Simulation summary

According to r2SCAN, a Si vacancy with added 2 H near the interface of pseudomorphic Si0.75Ge0.25 on Si(001) (3.4 Å into the Si from interface 1) (remark: one site in one model; not checked against measurements) has a binding energy (positive if bound) relative to 2 separate atoms of interstitial H 6.8 Å into the Si (Fermi level at mid-gap of Si0.75Ge0.25) of 4.70 eV and a binding energy (positive if bound) relative to 2 separate atoms of interstitial H 6.8 Å into the Si (Fermi level at the CBM of Si0.75Ge0.25) of 3.92 eV. According to optB88-vdW//rev-vdW-DF2, the reaction Cu(P(CH3)3)(acac)* → Cu(acac)* + P(CH3)3* on Al-terminated θ-CuAl2(001) precovered with 2.7 CH3CH(CH2)CH3 per nm² (1.83 nm² cell, acac: acetylacetonate) (remark: the same calculation in rev-vdW-DF2 missed its lab check on clean surfaces' barriers; the saddle has no imaginary mode on a rigid slab; the surface itself rearranges; the search may have missed a lower arrangement of the layer; further bonds break past the saddle) has an apparent activation barrier, referenced to the gas-phase reactant of -3.26 eV.